Calculated properties

- Cd2CsKSb2 [No. 164]: PET-MAD-S 1.6 (machine-learned potential) average volume per atom 37.6 Å^3/atom
- Ni2Pd4AgBi [P4/mmm]: DFT-PBEsol calculated energy band gap 0.00 eV